1. SrPdP (No. 198): r²SCAN cell volume per atom 22.1 A^3/atom
2. As2O (No. 31): rev-vdW-DF2 cell volume per atom 18.2 A^3/atom
3. TiBeSi (No. 194): r²SCAN cell volume per atom 12.6 A^3/atom
4. K2RhGaH6 (No. 225): r²SCAN cell volume per atom 12.3 A^3/atom